{"compound": "Ti2V2Zn", "space_group": "I4/mmm, No. 139", "method": "r2SCAN", "remark": "With all its spins parallel, the crystal lies 18 meV per spin above this order in r2SCAN, which is far less than in the model. So its spins don't follow the model, and none of these values can be relied on", "Curie-Weiss temperature θ_CW [K]": -575}
{"compound": "SrCoOSe", "space_group": "P6_3mc, No. 186", "method": "r2SCAN", "Curie-Weiss temperature θ_CW [K]": -172}
{"compound": "KMn(HSO4)(SO4)·2H2O", "space_group": "P1, No. 1", "method": "r2SCAN+U", "Curie-Weiss temperature θ_CW [K]": -0.68}
{"compound": "EuMnOSe", "space_group": "Cmc2_1, No. 36", "method": "r2SCAN+U", "Curie-Weiss temperature θ_CW [K]": -164}
{"compound": "kutnahorite (CaMn(CO3)2)", "method": "r2SCAN+U", "Curie-Weiss temperature θ_CW [K]": -12}
{"compound": "A-site ordered spinel LiInCr4O8", "method": "r2SCAN+U", "Curie-Weiss temperature θ_CW [K]": -90}
{"compound": "SrGdAgS3", "space_group": "C2/m", "method": "r2SCAN", "Curie-Weiss temperature θ_CW [K]": -10}
{"compound": "Ba2CeReO6", "space_group": "C2/m", "method": "r2SCAN", "Curie-Weiss temperature θ_CW [K]": -210}
{"compound": "C14H16CoN6O4S2", "space_group": "P-1, No. 2", "method": "r2SCAN+rVV10", "Curie-Weiss temperature θ_CW [K]": -0.33}
{"compound": "Sr2V(BO3)2", "space_group": "R-3m, No. 166", "method": "r2SCAN+U", "Curie-Weiss temperature θ_CW [K]": -20}
{"compound": "Ba3Mn2RuO9", "space_group": "R3m, No. 160", "method": "r2SCAN", "Curie-Weiss temperature θ_CW [K]": -394}
{"compound": "MgMn5Cl12", "space_group": "C2/m, No. 12", "method": "r2SCAN+U+rVV10", "Curie-Weiss temperature θ_CW [K]": 5.5}